Compound; Case; Method; Remark; Result
a-InGaZnO (In:Ga:Zn = 10:1:1); "O atom (of a hydroxyl; neighbours In at 2.30 Å (which has 6 O), In at 2.31 Å (6 O); H at 0.975 Å; 0.98 Å from the defect) at interstitial H (charge -1; as a hydroxyl; nearest metals In at 2.7 Å, In at 2.8 Å, Zn at 2.9 Å, In at 3.2 Å and In at 3.3 Å)"; LAK ΔSCF on r2SCAN geometries; "a learned potential made the glass; it may ionize in a larger cell; metals trap two of the electrons, and in HSE06 such forms are almost never as stable as charge +1; without the cell's charged background, about 0.2 eV higher per unit of positive charge"; O 1s core-level binding energy shift relative to the O average in the defect-free film 1.01 eV
(101) surface of α-cristobalite SiO2 with 4.9 Q³ silanols/nm²; "band of the Si-O stretch of OH bonded to Si (the higher in wavenumber of 2 such; one mode per cell) at the reacting site before the step Hf-O-H* + SiMe3(NMe2) → Hf-O-SiMe3* + HNMe2 (earlier: HfCl4 binds at O-H and loses Cl as HCl, then H2O replaces the grafted group's Cl with OH, releasing HCl (three times)), 1.6 nm² cell"; r2SCAN+rVV10; such values missed their lab check in r2SCAN+rVV10; "harmonic frequency ω 960 1/cm; harmonic wavenumber with deuterium substituted for hydrogen 958 1/cm"
non-crystalline Zr2Al2O7; reaction Al-O + HCl → Al-Cl + H-O of one molecule with one Al-O bond, at one 1.85 Å bond picked for a low transition state, with the attacked Al bonded to 5 O, and the leaving O to 1 Al and 3 Zr at angles of 91°, 101° and 110° to the bond, before the molecule comes; r2SCAN+rVV10; a learned potential made the glass; "Bader effective charge of the Al being attacked 2.50 e; AIM charge on the departing oxygen atom -1.44 e"
a-InGaZnO (In:Ga:Zn = 1:3:2); "Zn atom (bonded to 4 O; to 3 O without the defect; 3.50 Å from the defect) at an O vacancy with one H 2.2 Å away (charge -1; as H on metal; the missing O was bonded to 3 Ga; the metals nearest to the vacant site are Ga at 1.6 Å, Ga at 1.6 Å, Ga at 2.5 Å, Ga at 3.2 Å and Ga at 3.3 Å)"; r2SCAN meta-GGA; "not checked against measurements; a learned potential made the glass; metals trap two of the electrons, and in HSE06 such forms are almost never as stable as charge +1; without the cell's charged background, about 0.2 eV higher per unit of positive charge; with the core hole its sign may differ"; "initial-state ΔBE(Zn 1s) vs. the Zn mean in the defect-free film -0.21 eV; initial-state zinc 1s core-electron binding energy minus that of the same atom without the defect -0.98 eV"
bilayer of GaSe-type Ga2SSe (Se-Ga-Ga-S from the bottom) on SnS2 in AbC AbbA stacking; sites lettered from the bottom, anions in capitals, strained to a common lattice; rev-vdW-DF2; not checked against measurements; "electrostatic potential of the top vacuum region relative to the bottom one -136.2 mV; rigid-layer shear (C) mode frequency 17.6 1/cm; rigid-layer LBM frequency 29.0 1/cm"
a-InGaZnO (In:Ga:Zn = 2:3:1); "Ga atom (with a share of the trapped electrons; neighbours O at 1.89, 1.91 and 2.04 Å; nearest metal Zn at 2.62 Å; 1.51 Å from the defect) at an O vacancy (charge 0; the missing O was bonded to 2 Ga and 1 Zn; nearest metals Ga at 1.5 Å, Zn at 1.8 Å, In at 2.5 Å, Ga at 3.0 Å and Zn at 3.2 Å)"; LAK ΔSCF on r2SCAN geometries; "not checked against measurements; a learned potential made the glass"; Ga 2p core-level binding energy shift relative to the Ga average in the defect-free film -0.74 eV
near-interfacial V_Al in an amorphous Al2O3/InGaZnO4 bilayer, both layers amorphous; 1.8 Å into the amorphous Al2O3 from interface 1; r2SCAN meta-GGA; "one site in one model; one charge is only metastable; the glass itself may hold the carrier; the same calculation in HSE06 missed its lab check"; (0/-1) charge transition level above the VBM of amorphous InGaZnO4 0.10 eV
SiH3N(CH3)2* → N(CH3)2* + SiH3* step on Si-terminated tetragonal-phase MoSi2(112) at a (CH3)3CN pre-coverage of 2.4 nm⁻²; 1.65 nm² cell; harmonic transition-state theory on rev-vdW-DF2; "this method missed its lab check on clean surfaces' barriers; DFT didn't follow the whole path; may be too fast, as any rise to the separated fragments isn't counted"; "base-10 logarithm of the forward reaction rate constant in s⁻¹ at 200 °C -3.2; base-10 logarithm of the forward reaction rate constant in s⁻¹ at 300 °C -0.9; base-10 logarithm of the forward reaction rate constant in s⁻¹ at 400 °C 0.7; log10(reaction probability per collision from the gas) at 300 °C, site blocking by the layer ignored -14.1"